DFT results

HSE06 on r²SCAN+rVV10 geometries run on 8-formula-unit SrZrO3 perovskite supercell with 6 Ba substituted for Sr, one SQS supercell, lattice and ions fully relaxed (remark: not checked against measurements) finished: energy with respect to 0.25 SrZrO3 + 0.75 BaZrO3 in their perovskite phases = 42.2 meV per formula unit